Calculated properties

ScAlN2 in P3m1, at 15 GPa by DFT (r2SCAN) → volume 10.9 Å³ per atom